Q: What does B3LYP-D4/C-PCM give for the intermediate in the aqueous cleavage of the Si-O bond of Si(OSiH3)3-OH (a cluster model of SiO2) by H2SO4 (3 further explicit waters, etchant at 1 mol/L, its parts already together, associative path; at this point: adduct)?
A: The length of the Si–O bond to the leaving group is 2.038 Å.

Q: What does RPBE on r²SCAN geometries give for Al replacing vanadium in V2N [P-31m, #162] (remark: not checked against measurements)?
A: The defect formation energy of dissolved Al, chemical potentials fixed by bulk Al and bulk V is 1.21 eV.

Task: estimate the rev-vdW-DF2//r²SCAN+rVV10 result for atomic S adsorbed on fluorinated monoclinic HfO2(-111), with 18.3 F per nm² (at an adsorbate coverage of 0.76 per square nanometre) (remark: not checked against measurements; the surface is metastable, as it has a lower form; a bond of the surface opens).
Answer: ΔE_ads (negative means binding) -1.45 eV

Task: estimate the LDA result for wurtzite GaN containing 8.33 at.% gadolinium relative to total cations ((0001) thin film under +3% biaxial strain, one quasirandom Ga44Gd4N48 supercell) (remark: the same calculation in r2SCAN+rVV10 missed its lab check).
Answer: ε_xx^∞ (x ⊥ c) 6.25 and optical dielectric constant along the c-axis 6.22

Q: What does r²SCAN give for Zr on Zn's site in wurtzite ZnO [P63mc] (charge +2, atom: Zn with 4 O at 1.93 to 2.08 Å, 3.3 Å from the defect)?
A: The ground-state partial charge on zinc from Bader analysis is 1.27 e and the Zn Bader charge variation ΔQ with respect to the perfect lattice is 0.00 e.

Task: estimate the rev-vdW-DF2 result for the reaction RuOF* → RuF* + O* on Ru(0001) (remark: this method missed its lab check).
Answer: activation barrier relative to the adsorbed reactant 0.25 eV

Task: estimate the HSE06 result for interstitial H in zinc-blende BAs (remark: not checked against measurements).
Answer: ZPL (h⁺ capture at q = -1) 0.97 eV and Franck-Condon shift d_FC for capture of a hole by a center of charge -1 0.56 eV

Task: estimate the r²SCAN+rVV10//rev-vdW-DF2 result for ZrAl3(001) [I4/mmm, #139] (outer planes as cut: Al/Zr/Al2/Zr at depths of 0.0/0.1/2.2/4.2 Å, axes: 4.0 × 4.0 × 17.3 Å) (remark: not checked against measurements).
Answer: surface energy γ (at mid-range chemical potentials) 2.04 J m-2